Simulation summary

With r²SCAN, we obtain for the (010) surface of CaNb2O4 in Pbcm a surface energy σ of 1.36 J/m2.
With r²SCAN, we obtain for the (110) surface of CsCl-type MgRh in Pm-3m a work function φ of 4.32 eV.
As measured, MnCs2Cl4 (phase not stated) has a formation enthalpy of -333.8 kcal/mol (298 K, solution calorimetry). Calculations on MnCs2Cl4 in I4/mmm with r2SCAN+U+rVV10 yield a formation energy per atom of -2.07 eV atom⁻¹.
Calculations on SnLiTe2 in C2/c with r²SCAN yield a formation energy per atom of -0.56 eV atom⁻¹.
Calculations on NbRbOI4 (20-1) in C2 with r²SCAN yield a surface energy σ of 0.12 J/m2.
With r²SCAN, we obtain for CuAg2AsSe4 (102) in I-4 a surface energy σ of 0.31 J/m2.
Calculations on the (01-12) surface of Mg4TeSe3 in R-3m with r2SCAN+rVV10 yield a surface energy σ of 0.64 J/m2.
With r²SCAN, we obtain for PdFe3Sb8 in P2/m a shear modulus of 57 GPa and a Young modulus of 140 GPa.
Calculations on Al4FeMn in P4/mmm with r²SCAN yield an atomic volume of 13.3 A^3/atom.
Calculations on the (111) surface of ThPb3 in Pm-3m with r²SCAN (remark: on (111), with the saddle 0.18 eV below the gas) yield a r2SCAN E_act for surface dissociation of H2O (gas-phase initial state) of 0.00 eV.
With r2SCANh, we obtain for Al3Ga28LuO48 in P1 a formation energy per atom of -2.27 eV atom⁻¹.
With r²SCAN, we obtain for rock salt BiSc in Fm-3m a shear modulus of 36 GPa and a Young modulus of 92 GPa.
Measurements on Sn3Na4S8 (C2/c) find a density of 3.23 g/cm³ (monoclinic). Calculations on Sn3Na4S8 in C2/c with r²SCAN yield a ρ of 3.19 g/cc, an E_hull (compound itself excluded from the hull) of 28 meV/atom and a cohesive energy of the solid of 3.41 eV atom⁻¹.
Calculations on AlAuNi2 (221) in P4/mmm (without spin polarization) with r²SCAN yield a work function φ of 4.67 eV.
With r2SCAN+rVV10, we obtain for the (001) surface of Y6GeS4 in Cmcm a work function φ of 3.27 eV.
Calculations on In3Te2 in R-3m with r²SCAN yield a compression modulus of 33 GPa.
Calculations on the (01-11) surface of Ca7Cu16SnS16 in P-3m1 with r²SCAN yield a surface energy σ of 0.35 J/m2.
With HSE, we obtain for PbCa3S4 in Pmmm a calculated band gap of 2.58 eV.
Calculations on Ru2Mo (001) in Cmcm (slab: large) with r²SCAN yield a H2O adsorption energy (r2SCAN) of -0.68 eV, a NH3 adsorption energy (r2SCAN) of -1.04 eV and a H2O adsorption energy minus NH3 adsorption energy with the r2SCAN meta-GGA functional of 0.358 eV.
Calculations on Sc2PTe (10-17) in R-3m with r2SCAN+rVV10 yield a work function φ of 3.92 eV.
Calculations on chalcopyrite MgSiP2 in I-42d (gap: HSE06, wavelength: 589, thickness: 500) with r²SCAN yield a calculated Kane energy parameter of the lowest vertical band-to-band transition of 0.00 eV.
With r²SCAN, we obtain for UPtGa5 in P4/mmm a minimum anti-site pair energy of 1.84 eV.
With HSE, we obtain for Cs2GeTe3O12 in R-3m an atomic volume of 14.1 A^3/atom.
Calculations on ZrY2N in Immm with r2SCAN+rVV10 (remark: metallic, and in good metals electrons carry most of the heat) yield a Debye velocity v_D of 2.43 km s⁻¹, a maximum speed of sound in any direction of 6.80 km s⁻¹, a slowest speed of sound in any crystal direction of 0.64 km s⁻¹, a Z_ac (polycrystalline) of 25.7 MRayl and a κ_min (Cahill, 300 K) of 0.63 W/m-K.
Calculations on SrMg2O3 in P-3m1 with r²SCAN yield an elongation of the equilibrium crystal habit of 1.085, a flatness of the Wulff polyhedron of 1, a percentage area of the main crystallographic form in the equilibrium habit of 85 %, an area-weighted mean surface energy from the Wulff construction of 0.56 J/m2, a formation energy of a 5 nm nanoparticle of -2.733 eV atom⁻¹ and an equilibrium crystal shape (ECS) sphericity Ψ of 0.85.
Calculations on HgNa2O2 in I4/mmm with a fit to the RPA's screening (on r2SCAN's bands) yield a screening wave vector of 1.27 Å⁻¹.
With GGA-PBEsol, we obtain for Cr4V3 in R3m an atomic volume of 11.8 A^3/atom.
Calculations on CuTaGe2 in P4/nmm with r2SCAN+rVV10 yield an atomic volume of 14.9 A^3/atom.
Calculations on Cu2SnSe2S in Cmc21 with HSE yield a calculated minimum direct band gap of 0.43 eV and a bandgap calculated with spin–orbit coupling (SOC) of 0.42 eV.
With r2SCAN+rVV10, we obtain for Tl2Se2S in P2_1/c a compression modulus of 18 GPa.
With band alignment in G0W0 (on r2SCAN's bands), we obtain for Bi5Ba5O13 (103) in C2 a G₀W₀ ionisation potential (IP) of 4.32 eV and a depth of the G0W0 conduction band minimum below the vacuum level at the most stable surface of 3.37 eV.
Calculations on Ni9Y2Gd in R-3m with r²SCAN yield a total magnetic moment per atom of 0.44 μB per atom.